Simulation summary

When a Cl atom (bonded to Si and Co of the surface) of reacted Si2Cl6 (split into Cl5Si2 (on Co) and Cl (on Co and Si)) on bare CoSi<sub>2</sub>(111) slab whose topmost trilayer is Si–Co–Si (coverage 0.91 per nm²) is calculated with PBEsol ΔSCF on r2SCAN+rVV10 geometries (remark: not checked against measurements; other products may be lower), the core-level Cl 2p3/2 binding-energy shift (relative to Cl bonded to Si in gaseous Si2Cl6, after adding the adsorbate-free surface's work function) is -2.39 eV.
When the gas-phase reaction Zn(iPr-fmd)2 → Zn(iPr-fmd) + iPr-fmd (iPr-fmd: N,N'-diisopropylformamidinato) is calculated with ωB97M(2)//PBE0-D3(BJ) (remark: not checked against measurements), the bond dissociation enthalpy at 298 K is 378.6 kJ/mol.
We ran DFT-r2SCAN on an O atom (bonded to 1 In, 1 Ga and 1 Zn; 3.04 Å from the defect) at an O vacancy holding one H (charge +1; as H on metal; the missing O was bonded to 2 In, 1 Ga and 1 Zn; nearest metals Ga at 2.0 Å, In at 2.3 Å, In at 2.5 Å, Zn at 2.5 Å and In at 3.4 Å) in amorphous phase of In-Ga-Zn-O with 5:1:3 cation stoichiometry (remark: such values missed their lab check; a learned potential made the glass; the sign means little, as η is near 1) and found that its quadrupole coupling C_Q of ¹⁷O is 5.67 MHz and its field-gradient asymmetry η is 0.93.
We ran ωB97X-D3(BJ) on the YCl<sub>3</sub> + SiH<sub>4</sub> → Y(SiH<sub>3</sub>)Cl<sub>2</sub> + HCl silylation transition state in the gas phase (singlet path) and found that its H-Cl distance (forming bond) is 1.36 Å and its H-Cl Mayer bond order (forming bond) is 0.72.
We ran DD-PBE0 on HSE06 geometries on an yttrium-on-indium substitution in bixbyite In<sub>2</sub>O<sub>3</sub> (charge +1, spin 1/2, on the In site with 6 O at a mean 2.19 Å, about C2 symmetry, nucleus: O with 3 In at 2.15 to 2.26 Å, with the most spin, mean of 2 alike) and found that its isotropic ¹⁷O hyperfine coupling a is -40.9 MHz, its axial ¹⁷O hyperfine coupling b (A∥ = a + 2b) is -72.9 MHz, its quadrupole coupling eQVzz/h of ¹⁷O is -7.45 MHz and its net spin on the atom (in its Voronoi cell) is 0.458 electrons.
When one CO molecule in low-k organosilicate glass (SiCOH) with a 2:3 CH3:Si ratio (Si<sub>27</sub>C<sub>18</sub>O<sub>45</sub>H<sub>54</sub> supercell) (at one cell's lowest site, centred 3.08 Å from the nearest atom of the undisturbed glass, closest contact O to H 2.95 Å, at rest) is calculated with r2SCAN+rVV10 (remark: the glass is a bond-switching model), the Bader charge of the molecule is -0.01 e, the bond length in the molecule is 1.136 Å, the largest displacement of an atom of the glass is 0.13 Å and the strain energy of the glass is 0.01 eV.
We ran ωB97M-V//ωB97X-D3(BJ) on cleavage of the Ti(NH<sub>2</sub>)–Cl bond in gas-phase TiCl(NH<sub>2</sub>) (remark: not checked against measurements) and found that its bond dissociation energy at 0 K is 5.09 eV.
We ran G0W0@r2SCAN + r2SCAN relaxation energies on a sulfur-on-oxygen substitution in zircon-type HfSiO<sub>4</sub> (remark: a charge may not be stable; the host's gap may be too narrow; the carriers probably lie mostly on the host's atoms; not converged with the cell's size; not checked against measurements) and found that its transition level above valence band (+1/0) is 1.91 eV.
When the gas-phase dissociation AlH(OtBu) → Al(OtBu) + H is calculated with r2SCAN-D4//ωB97X-D3(BJ) (remark: not checked against measurements), the bond dissociation energy at 0 K is 1.66 eV.
When Pd on Zn's site in wurtzite ZnO (P63mc) (net spin 3 μB at charge +1 and 2 μB at charge 0) is calculated with HISS (remark: such values missed their lab check), the vertical emission energy if radiative (electron capture at charge +1) is 1.17 eV, the vertical photoionization energy (electron release from charge 0) is 2.94 eV, the vertical emission energy if radiative (hole capture at charge 0) is 0.52 eV and the vertical photoionization energy (hole release from charge +1) is 2.29 eV.
We ran r2SCAN + a wind-force scattering model on the jump of one solute Ag atom into a neighboring Nb vacancy in Nb (Im-3m) (2.86 Å jump with fractional vector 0.5, 0.5, 0.5) (remark: this method missed its lab check; its sign is often wrong in transition metals) and found that its electron-wind coefficient K, the wind's effective charge times the resistivity (negative if pushed along the electron flow) (current along the jump) is 35 μΩ cm.
When Au (fcc) sigma-9 (221)[1-10] symmetric tilt boundary containing K (one solute atom per 0.77 nm²) is calculated with DFT-r2SCAN (remark: only its sign was checked against measurements), the Rice-Wang change in the work of separation per solute atom (negative if embrittling) (solute at its most stable site on either fracture surface) is -1.65 eV and the change in the work of separation per area (solute at its most stable site on either fracture surface) is -0.35 J/m².
When the gas-phase dissociation BuPO3H2 → CH3CHCH2CH2P(O)(OH)2 + H (parent molecule: butylphosphonic acid) is calculated with r2SCAN-D4//ωB97X-D3(BJ) (remark: not checked against measurements), the bond dissociation energy at 0 K is 3.92 eV.
When an O atom (bonded to 1 In, 1 Ga and 2 Zn; 3.20 Å from the defect) at an O vacancy holding one H (charge +1; as H on metal; the missing O was bonded to 1 In, 1 Ga and 2 Zn; nearest metals In at 2.0 Å, Zn at 2.3 Å, Zn at 2.4 Å, Ga at 2.7 Å and Zn at 3.5 Å) in amorphous In-Ga-Zn oxide (In:Ga:Zn = 1:1:2) is calculated with DFT-r2SCAN (remark: such values missed their lab check; a learned potential made the glass; includes a lasting rearrangement of the glass), the quadrupole coupling C_Q of ¹⁷O is 3.10 MHz and the field-gradient asymmetry η is 0.69.
When a free pair of neutral argon and selenium atoms (lowest electronic state found, relative to the separate atoms) is calculated with scalar-relativistic MP2 (remark: not checked against measurements), the interaction energy (1.5 Å apart) is 13.93 eV, the interaction energy (1.6 Å apart) is 9.225 eV, the interaction energy (1.8 Å apart) is 4.265 eV, the interaction energy (2 Å apart) is 2.285 eV, the interaction energy (2.2 Å apart) is 1.570 eV and the interaction energy (2.4 Å apart) is 1.112 eV.
We ran r2SCAN with HSE06 band edges + a hydrogenic model with r2SCAN's band mass on zinc at an interstitial site in orthorhombic Ta<sub>3</sub>N<sub>5</sub> (in the growth that favours it most, with chemical potentials relative to the elements of 0 eV for Zn) (remark: a lower state may be missing; not checked against measurements) and found that its formation energy with Fermi level at valence band top (charge +1) is -0.22 eV and its formation energy with Fermi level at valence band top (charge 0) is 2.04 eV.
We ran TASK on an O vacancy near the SiO<sub>2</sub>/Si<sub>3</sub>N<sub>4</sub> interface (0.2 Å into the amorphous Si3N4 from interface 1, at a site bonded to 2 Si) (remark: one site in one model; shallow levels aren't counted; the carrier is trapped on other atoms nearby) and found that its stable charge with the Fermi level at the VBM of amorphous Si3N4 is 0.00 e and its stable charge with the Fermi level at the CBM of amorphous Si3N4 is -1 e.
We ran transition-state theory on rev-vdW-DF2//r2SCAN+rVV10 on the reaction HfCp2Cl2 → HfC10H10Cl* + Cl* (HfCp2Cl2 = dichlorobis(cyclopentadienyl)hafnium) on amorphous HfO2 with 6.7 OH per nm² (1.19 nm² cell, gas at 10 Pa) (remark: this method missed its lab check on sticking probabilities; one patch of a glass that a learned potential made; the product can fall back, so it assumes a further step that takes 1 s; the saddle covers only part of the step; with estimated vibrations) and found that its log10 of the net rate per site in s⁻¹, ignoring competing reactions (150 °C) is -2.3, its log10 of the net rate per site in s⁻¹, ignoring competing reactions (250 °C) is -3.8, its log10 of the net rate per site in s⁻¹, ignoring competing reactions (350 °C) is -5.6 and its log10 of the net rate per site in s⁻¹, ignoring competing reactions (450 °C) is -6.9.
When Ru(CH<sub>2</sub>C(CH)CH<sub>2</sub>)(CO)<sub>3</sub>(ads) → Ru(CO)<sub>3</sub>(ads) + CH<sub>2</sub>C(CH)CH<sub>2</sub>(ads) on Ru(10-15) is calculated with harmonic transition-state theory on RPBE//rev-vdW-DF2 (remark: the barrier may be too low, as DFT didn't follow the whole path), the log10 of the forward rate constant in s⁻¹ (200 °C) is 7.1, the log10 of the forward rate constant in s⁻¹ (300 °C) is 8.1, the log10 of the forward rate constant in s⁻¹ (400 °C) is 8.8 and the log10 of the backward rate constant in s⁻¹ (300 °C, per site at unit coverages) is 3.4.
We ran r2SCAN + a Boltzmann size-effect model on L12 Pt3Ag (Pm-3m) (averaged over orientations, single crystal with fully diffuse surfaces) (remark: not checked against measurements; its bulk resistivity comes from a calculation that missed its lab check) and found that its square-wire resistivity at 295 K (5 nm wide) is 24.6 μΩ cm, its square-wire resistivity at 295 K (10 nm wide) is 17.0 μΩ cm, its square-wire resistivity at 295 K (20 nm wide) is 13.0 μΩ cm and its square-wire resistivity at 295 K (50 nm wide) is 10.6 μΩ cm.
We ran rev-vdW-DF2 on a 3-atom silver cluster adsorbed on the hydrogen-passivated 4H-SiC(0001) surface (one H per outermost Si) (lowest form found, unreacted with the surface) (remark: the same calculation in r2SCAN+rVV10 missed its lab check) and found that its binding energy per atom against isolated adatoms (positive if bound) is 0.87 eV, its energy to detach one atom as an isolated adatom is 0.88 eV, its energy per atom relative to the bulk metal is 1.64 eV and its binding energy per atom against free atoms (positive if bound) is 1.12 eV.
When w-Al<sub>0.67</sub>Sc<sub>0.33</sub>N with 12.5% Hf and 4.17% compensating vacancies on the cation sublattice (stress-free, one quasi-random Al24Sc16Hf6N48 cell) is calculated with DFT (LDA), the longitudinal sound speed along c at open circuit is 7.02 km/s.
When the band of the twist of NH2 bonded to Hf and Si (one mode per cell) at the reacting site after the step N-H* + Hf(NMe2)4 → N-Hf(NMe2)3* + HNMe2 on β-Si3N4(0001) with 6.0 NH2 and 6.0 NH per nm² (1.5 nm² cell) is calculated with rev-vdW-DF2 (remark: not checked against measurements; the product may have lower forms), the infrared intensity (per cell, field normal to the surface) is 0.8 km/mol.
When SiMe3Cl adsorbed on Si0.5Ge0.5(100)-(2×1), with one H on each dimer atom (coverage 0.82 per nm², intact) is calculated with ωB97M-V//r2SCAN+rVV10 (remark: not checked against measurements; one random arrangement of the alloy), the adsorption energy (negative if bound) is -0.41 eV.
We ran PBEsol on rescaled r2SCAN geometries on O trapped at a vacancy in W (Im-3m) (vacancies in equilibrium, under 1 bar of O2, if no compound forms) (remark: not checked against measurements) and found that its log10 of the solubility in O atoms per host atom (100 °C) is -16.2, its log10 of the solubility in O atoms per host atom (400 °C) is -10.6 and its log10 of the solubility in O atoms per host atom (800 °C) is -8.0.
When tricarbonyl(cycloheptatriene)molybdenum adsorbed on a-MoO<sub>3</sub> surface (4.1 OH nm⁻²) representing the native oxide of molybdenum (1.46 nm² cell) is calculated with transition-state theory on rev-vdW-DF2//r2SCAN+rVV10 (remark: not checked against measurements; an electron probably moves on adsorption; one patch of a glass that a learned potential made), the Arrhenius activation energy of molecular desorption (250 °C) is 0.88 eV, the log10 of the rate constant of molecular desorption in s⁻¹ (150 °C) is 7.7, the log10 of the rate constant of molecular desorption in s⁻¹ (250 °C) is 9.8, the log10 of the rate constant of molecular desorption in s⁻¹ (350 °C) is 11.1 and the log10 of the rate constant of molecular desorption in s⁻¹ (450 °C) is 12.0.
When a manganese-on-titanium substitution in anatase TiO<sub>2</sub> is calculated with DD-RSH-CAM (remark: this method missed its lab check on levels), the zero phonon line (electron capture at charge 0) is 2.65 eV, the relaxation energy (electron capture at charge 0) is 1.29 eV, the mean phonon energy (electron capture at charge 0) is 89 meV, the lower bound on the Huang Rhys factor (electron capture at charge 0) is 14.6, the classical barrier to nonradiative capture (electron capture at charge 0) is 0.36 eV and the emission peak if radiative (electron capture at charge 0) is 1.36 eV.
When rutile TiO<sub>2</sub> with 2 Ti replaced by Sc and 1 oxygen vacancy in a supercell of 8 formula units (lowest arrangement found, (110) film clamped to the lattice of SnO2, space group Cm, the ideal rutile cell's axes a ≤ b, single domain at 0 K and fixed strain) is calculated with DFT (LDA) (remark: the same calculation in r2SCAN+rVV10 missed its lab check; for one orientation of the dopants; undoped rutile TiO2 comes out much too soft), the lowest principal static permittivity is 27.7, the middle principal static permittivity is 71.7 and the highest principal static permittivity is 80.0.
We ran r2SCAN+rVV10 on r2SCAN geometries on an added gallium atom in amorphous SiO<sub>2</sub> of normal density made by bond switching (charge 0, mean over cells' lowest sites) (remark: not checked against measurements; the glass is a bond-switching model) and found that its solution energy (against bulk Ga) is 2.40 eV and its solution energy (against a free Ga atom) is -0.63 eV.
We ran HSE06 on r2SCAN geometries on a Zn atom (bonded to 4 O; 2.88 Å from the defect) at interstitial H (charge +1; as a hydroxyl; nearest metals Ga at 2.4 Å, Ga at 2.6 Å, Zn at 2.7 Å, Zn at 2.9 Å and In at 3.2 Å) in low-density a-InGaZnO<sub>4</sub> (ρ = 4.75 g/cm³) (remark: such values missed their lab check; a learned potential made the glass) and found that its quadrupole coupling C_Q of ⁶⁷Zn is -26.8 MHz.
We ran LAK on r2SCAN geometries on a Zn atom (bonded to 4 O at 1.89 to 2.10 Å) in amorphous phase of In-Ga-Zn-O with 1:2:1 cation stoichiometry (defect-free, quenched sample 2) (remark: such values missed their lab check; a learned potential made the glass) and found that its quadrupole coupling C_Q of ⁶⁷Zn is 23.0 MHz.
We ran transition-state theory on r2SCAN+rVV10 on the reaction B-O + HF → B-F + H-O of one molecule with one B-O bond in BSG oxide with a 4:15 B-to-Si atomic ratio (simulation cell Si<sub>30</sub>B<sub>8</sub>O<sub>72</sub>) (at one 1.36 Å bond picked as typical, with the attacked B bonded to 3 O, and the leaving O to 1 B and 1 Si at an angle of 143° to the bond) (remark: not checked against measurements; the glass is a bond-switching model; may be several orders of magnitude too high; no tunnelling or back reaction) and found that its log10 of the rate constant in s⁻¹ (once the molecule is beside the bond, 25 °C) is -4.8 and its log10 of the rate per bond in s⁻¹ (in equilibrium with the gas at 1 bar, 25 °C) is -5.2.